Computed values

## (100) Ag4Mg2Ba surface (space group I4/mmm), terminated by 2 Ag, with BaMg2 beneath
r²SCAN results
out-of-plane displacement of outer silver atoms (positive away from the slab centre): -0.15 Å

## (101) Y4CON2 surface (space group I4/mmm), terminated by half a plane of YO, with YN beneath
r²SCAN results
out-of-plane displacement of outer oxygen atoms (positive away from the slab centre): -0.13 Å
out-of-plane displacement of outer yttrium atoms (positive away from the slab centre): -0.11 Å

## (100) Y2BaO4 surface (space group Pnma), terminated by half a plane of Ba, with O beneath
r²SCAN results
out-of-plane displacement of outer barium atoms (positive away from the slab centre): -0.10 Å

## (015) Ni2Fe3 surface (space group Immm), Ni2Fe3-terminated, with Ni2Fe3 beneath
r²SCAN results
out-of-plane displacement of outer nickel atoms (positive away from the slab centre): -0.14 Å